DFT results

## chalcopyrite LiInSe2 in I-42d, temperature: 300, mass of: Li, mass: 63.5
Boltzmann equation in r²SCAN, with Li's mass set to 63.5 results
share of the lattice thermal conductivity that is tunnelling between modes at 300 K by the Boltzmann equation in r2SCAN, with one element's mass changed: 2.19 %
share of the heat-carrying phonons' scattering that is by four-phonon collisions at 300 K by the Boltzmann equation in r2SCAN, with one element's mass changed: 15.4 %
free path beyond which half of the heat is carried at 300 K by the Boltzmann equation in r2SCAN, with one element's mass changed: 71.3 nm
lattice thermal conductivity along a at 300 K by the Boltzmann equation in r2SCAN, with one element's mass changed: 4.33 W/(m K)
lattice thermal conductivity along b at 300 K by the Boltzmann equation in r2SCAN, with one element's mass changed: 4.33 W/(m K)
lattice thermal conductivity along c at 300 K by the Boltzmann equation in r2SCAN, with one element's mass changed: 5.83 W/(m K)

## ZrY$_2$O$_5$ in Pnma, temperature: 300, mass of: Zr, mass: 27.0
Boltzmann equation in r²SCAN, with Zr's mass set to 27 results
share of the lattice thermal conductivity that is tunnelling between modes at 300 K by the Boltzmann equation in r2SCAN, with one element's mass changed: 12.00 %
share of the heat-carrying phonons' scattering that is by four-phonon collisions at 300 K by the Boltzmann equation in r2SCAN, with one element's mass changed: 3.0 %
free path beyond which half of the heat is carried at 300 K by the Boltzmann equation in r2SCAN, with one element's mass changed: 35.3 nm
lattice thermal conductivity along a at 300 K by the Boltzmann equation in r2SCAN, with one element's mass changed: 4.57 W/(m K)
lattice thermal conductivity along b at 300 K by the Boltzmann equation in r2SCAN, with one element's mass changed: 7.99 W/(m K)
lattice thermal conductivity along c at 300 K by the Boltzmann equation in r2SCAN, with one element's mass changed: 4.22 W/(m K)

## wurtzite-derived MgGeN$_2$, temperature: 300, mass of: Ge, mass: 28.0
Boltzmann equation in r²SCAN, with Ge's mass set to 28 results
share of the lattice thermal conductivity that is tunnelling between modes at 300 K by the Boltzmann equation in r2SCAN, with one element's mass changed: 0.00 %
share of the heat-carrying phonons' scattering that is by four-phonon collisions at 300 K by the Boltzmann equation in r2SCAN, with one element's mass changed: 2.0 %
free path beyond which half of the heat is carried at 300 K by the Boltzmann equation in r2SCAN, with one element's mass changed: 220.8 nm
lattice thermal conductivity along a at 300 K by the Boltzmann equation in r2SCAN, with one element's mass changed: 76.49 W/(m K)
lattice thermal conductivity along b at 300 K by the Boltzmann equation in r2SCAN, with one element's mass changed: 76.65 W/(m K)
lattice thermal conductivity along c at 300 K by the Boltzmann equation in r2SCAN, with one element's mass changed: 78.39 W/(m K)

## Sc$_2$ZnSe$_4$ in Fd-3m, temperature: 300, mass of: Zn, mass: 300.0
Boltzmann equation in r²SCAN+rVV10, with Zn's mass set to 300 results
share of the lattice thermal conductivity that is tunnelling between modes at 300 K by the Boltzmann equation in r2SCAN, with one element's mass changed: 4.80 %
share of the heat-carrying phonons' scattering that is by four-phonon collisions at 300 K by the Boltzmann equation in r2SCAN, with one element's mass changed: 7.9 %
free path beyond which half of the heat is carried at 300 K by the Boltzmann equation in r2SCAN, with one element's mass changed: 103.9 nm
lattice thermal conductivity along a at 300 K by the Boltzmann equation in r2SCAN, with one element's mass changed: 4.53 W/(m K)
lattice thermal conductivity along b at 300 K by the Boltzmann equation in r2SCAN, with one element's mass changed: 4.53 W/(m K)
lattice thermal conductivity along c at 300 K by the Boltzmann equation in r2SCAN, with one element's mass changed: 4.53 W/(m K)

## PtSi$_3$P$_2$ in P1, temperature: 300, mass of: Pt, mass: 29.0
Boltzmann equation in r²SCAN, with Pt's mass set to 29 results
share of the lattice thermal conductivity that is tunnelling between modes at 300 K by the Boltzmann equation in r2SCAN, with one element's mass changed: 0.21 %
share of the heat-carrying phonons' scattering that is by four-phonon collisions at 300 K by the Boltzmann equation in r2SCAN, with one element's mass changed: 2.6 %
free path beyond which half of the heat is carried at 300 K by the Boltzmann equation in r2SCAN, with one element's mass changed: 202.8 nm
lattice thermal conductivity along a at 300 K by the Boltzmann equation in r2SCAN, with one element's mass changed: 46.79 W/(m K)
lattice thermal conductivity along b at 300 K by the Boltzmann equation in r2SCAN, with one element's mass changed: 51.59 W/(m K)
lattice thermal conductivity along c at 300 K by the Boltzmann equation in r2SCAN, with one element's mass changed: 47.71 W/(m K)

## CrCa$_5$N$_5$ in C2/m, temperature: 300, mass of: Ca, mass: 87.6
Boltzmann equation in r²SCAN+rVV10, with Ca's mass set to 87.6 results
share of the lattice thermal conductivity that is tunnelling between modes at 300 K by the Boltzmann equation in r2SCAN, with one element's mass changed: 7.01 %
share of the heat-carrying phonons' scattering that is by four-phonon collisions at 300 K by the Boltzmann equation in r2SCAN, with one element's mass changed: 5.5 %
free path beyond which half of the heat is carried at 300 K by the Boltzmann equation in r2SCAN, with one element's mass changed: 52.4 nm
lattice thermal conductivity along a at 300 K by the Boltzmann equation in r2SCAN, with one element's mass changed: 3.77 W/(m K)
lattice thermal conductivity along b at 300 K by the Boltzmann equation in r2SCAN, with one element's mass changed: 4.13 W/(m K)
lattice thermal conductivity along c at 300 K by the Boltzmann equation in r2SCAN, with one element's mass changed: 2.41 W/(m K)

## Al$_3$Sr$_3$N$_5$ in P-1, temperature: 300, mass of: Sr, mass: 40.1
Boltzmann equation in r²SCAN, with Sr's mass set to 40.1 results
share of the lattice thermal conductivity that is tunnelling between modes at 300 K by the Boltzmann equation in r2SCAN, with one element's mass changed: 7.00 %
share of the heat-carrying phonons' scattering that is by four-phonon collisions at 300 K by the Boltzmann equation in r2SCAN, with one element's mass changed: 6.0 %
free path beyond which half of the heat is carried at 300 K by the Boltzmann equation in r2SCAN, with one element's mass changed: 76.7 nm
lattice thermal conductivity along a at 300 K by the Boltzmann equation in r2SCAN, with one element's mass changed: 7.75 W/(m K)
lattice thermal conductivity along b at 300 K by the Boltzmann equation in r2SCAN, with one element's mass changed: 6.71 W/(m K)
lattice thermal conductivity along c at 300 K by the Boltzmann equation in r2SCAN, with one element's mass changed: 8.14 W/(m K)

## CuPt-ordered Ga$_{0.5}$Al$_{0.5}$As, temperature: 300, mass of: As, mass: 121.8
Boltzmann equation in r²SCAN, with As's mass set to 121.8 results
share of the lattice thermal conductivity that is tunnelling between modes at 300 K by the Boltzmann equation in r2SCAN, with one element's mass changed: 0.13 %
share of the heat-carrying phonons' scattering that is by four-phonon collisions at 300 K by the Boltzmann equation in r2SCAN, with one element's mass changed: 11.0 %
free path beyond which half of the heat is carried at 300 K by the Boltzmann equation in r2SCAN, with one element's mass changed: 457.6 nm
lattice thermal conductivity along a at 300 K by the Boltzmann equation in r2SCAN, with one element's mass changed: 53.37 W/(m K)
lattice thermal conductivity along b at 300 K by the Boltzmann equation in r2SCAN, with one element's mass changed: 53.37 W/(m K)
lattice thermal conductivity along c at 300 K by the Boltzmann equation in r2SCAN, with one element's mass changed: 47.76 W/(m K)

## CaFe2O4-type Y$_2$SrO$_4$, temperature: 300, mass of: Sr, mass: 22.0
Boltzmann equation in r²SCAN, with Sr's mass set to 22 results
share of the lattice thermal conductivity that is tunnelling between modes at 300 K by the Boltzmann equation in r2SCAN, with one element's mass changed: 9.53 %
share of the heat-carrying phonons' scattering that is by four-phonon collisions at 300 K by the Boltzmann equation in r2SCAN, with one element's mass changed: 9.8 %
free path beyond which half of the heat is carried at 300 K by the Boltzmann equation in r2SCAN, with one element's mass changed: 18.6 nm
lattice thermal conductivity along a at 300 K by the Boltzmann equation in r2SCAN, with one element's mass changed: 3.15 W/(m K)
lattice thermal conductivity along b at 300 K by the Boltzmann equation in r2SCAN, with one element's mass changed: 8.81 W/(m K)
lattice thermal conductivity along c at 300 K by the Boltzmann equation in r2SCAN, with one element's mass changed: 3.10 W/(m K)

## MgSn(BO3)2 in R-3, temperature: 300, grain: 20, mass of: Mg, mass: 118.7
Boltzmann equation in r²SCAN, with Mg's mass set to 118.7 results
share of the lattice thermal conductivity that is tunnelling between modes at 300 K by the Boltzmann equation in r2SCAN, with one element's mass changed: 1.46 %
share of the heat-carrying phonons' scattering that is by four-phonon collisions at 300 K by the Boltzmann equation in r2SCAN, with one element's mass changed: 5.4 %
free path beyond which half of the heat is carried at 300 K by the Boltzmann equation in r2SCAN, with one element's mass changed: 63.8 nm
lattice thermal conductivity along a at 300 K by the Boltzmann equation in r2SCAN, with one element's mass changed: 14.02 W/(m K)
lattice thermal conductivity along b at 300 K by the Boltzmann equation in r2SCAN, with one element's mass changed: 14.02 W/(m K)
lattice thermal conductivity along c at 300 K by the Boltzmann equation in r2SCAN, with one element's mass changed: 11.34 W/(m K)

## ordered MgTe$_{0.75}$S$_{0.25}$ in P-4m2, temperature: 300, grain: 20, mass of: S, mass: 79.0
Boltzmann equation in r²SCAN+rVV10, with S's mass set to 79 results
share of the lattice thermal conductivity that is tunnelling between modes at 300 K by the Boltzmann equation in r2SCAN, with one element's mass changed: 0.73 %
share of the heat-carrying phonons' scattering that is by four-phonon collisions at 300 K by the Boltzmann equation in r2SCAN, with one element's mass changed: 15.1 %
free path beyond which half of the heat is carried at 300 K by the Boltzmann equation in r2SCAN, with one element's mass changed: 77.3 nm
lattice thermal conductivity along a at 300 K by the Boltzmann equation in r2SCAN, with one element's mass changed: 9.63 W/(m K)
lattice thermal conductivity along b at 300 K by the Boltzmann equation in r2SCAN, with one element's mass changed: 9.63 W/(m K)
lattice thermal conductivity along c at 300 K by the Boltzmann equation in r2SCAN, with one element's mass changed: 7.04 W/(m K)

## wolframite-type TaGaO$_4$ in P2/c, temperature: 300, mass of: Ga, mass: 54.9
Boltzmann equation in r²SCAN, with Ga's mass set to 54.9 results
share of the lattice thermal conductivity that is tunnelling between modes at 300 K by the Boltzmann equation in r2SCAN, with one element's mass changed: 4.71 %
share of the heat-carrying phonons' scattering that is by four-phonon collisions at 300 K by the Boltzmann equation in r2SCAN, with one element's mass changed: 3.5 %
free path beyond which half of the heat is carried at 300 K by the Boltzmann equation in r2SCAN, with one element's mass changed: 40.4 nm
lattice thermal conductivity along a at 300 K by the Boltzmann equation in r2SCAN, with one element's mass changed: 10.25 W/(m K)
lattice thermal conductivity along b at 300 K by the Boltzmann equation in r2SCAN, with one element's mass changed: 6.84 W/(m K)
lattice thermal conductivity along c at 300 K by the Boltzmann equation in r2SCAN, with one element's mass changed: 11.56 W/(m K)